{"formula": "WAl4", "sg": "I4/m", "case": "-1.2% biaxial strain in the (100) plane", "xc": "DFT (PBE)", "remark": "doubtful: the cells may differ in a second way, such as a distortion that only some of them made, so their differences needn't come from the stated change", "V/N [Å³ per atom]": 15.4}
{"formula": "W₂Ta₂Se₅Te₃", "sg": "P3m1", "case": "-2.25% biaxial strain parallel to (0001)", "xc": "PBE+D3(BJ)", "V/N [Å³ per atom]": 21.3}